According to r2SCAN, ScBiO₃(11-23) [R3c] has a surface energy γ of 1.09 J/m2.